First-principles data

- polar o-phase (Pca21) Hf$_{0.75}$Zr$_{0.25}$O$_2$ containing uncompensated O vacancies at a site concentration of 4.69%, stress-free, one quasi-random Hf24Zr8O61 cell: r2SCAN+rVV10 (remark: not checked against measurements) bulk modulus (Voigt–Reuss–Hill average) 214 GPa, G$_H$ 111 GPa
- polar Pca2₁ phase of HfO$_2$ with 6.25 cat.% Al and F on 3.12% of anion sites, stress-free, one quasi-random Hf30Al2O62F2 cell: DFT (r2SCAN) (remark: not checked against measurements) bulk modulus (Voigt–Reuss–Hill average) 199 GPa, G$_H$ 101 GPa
- polar orthorhombic (Pca21) Hf0.5Zr0.5O2 with La on 6.25% of the cation sites, Ga on 6.25% of the cation sites and compensating vacancies on 3.12% of the O sites, stress-free, one quasi-random Hf14Zr14La2Ga2O62 cell: r2SCAN+rVV10 (remark: not checked against measurements) bulk modulus (Voigt–Reuss–Hill average) 195 GPa, G$_H$ 94 GPa
- Pca21-phase ZrO$_2$ doped with 6.25% Gd and 3.12% Ti (cation-site basis) and containing 1.56% compensating O vacancies (O-site basis), stress-free, one quasi-random Zr29Gd2TiO63 cell: DFT (r2SCAN) (remark: not checked against measurements; uncertain, as one strain is very soft) bulk modulus (Voigt–Reuss–Hill average) 175 GPa, G$_H$ 89 GPa
- La-substituted polar orthorhombic ZrO$_2$ with La on 6.25% of cation sites and 1.56% of the O sites vacant to compensate it, stress-free, one quasi-random Zr30La2O63 cell: DFT (r2SCAN) (remark: not checked against measurements) bulk modulus (Voigt–Reuss–Hill average) 189 GPa, G$_H$ 94 GPa
- Ga-doped tetragonal (P42/nmc) Hf$_{0.5}$Zr$_{0.5}$O$_2$ with Ga on 12.5% of cation sites and compensating vacancies on 3.12% of O sites, stress-free, one quasi-random Hf14Zr14Ga4O62 cell: r2SCAN+rVV10 (remark: not checked against measurements; the tetragonal cell is distorted, and is tetragonal only on average) bulk modulus (Voigt–Reuss–Hill average) 214 GPa, G$_H$ 84 GPa
- ZrO$_2$:Si (Pca2₁, Si on 3.12% of cation sites), stress-free, one quasi-random Zr31SiO64 cell: DFT (PBEsol) (remark: not checked against measurements) bulk modulus (Voigt–Reuss–Hill average) 189 GPa, G$_H$ 91 GPa
- Mg-substituted polar orthorhombic HfO$_2$ with Mg on 6.25% of cation sites and 3.12% of the O sites vacant to compensate it, stress-free, one quasi-random Hf30Mg2O62 cell: r2SCAN+rVV10 (remark: not checked against measurements) bulk modulus (Voigt–Reuss–Hill average) 218 GPa, G$_H$ 105 GPa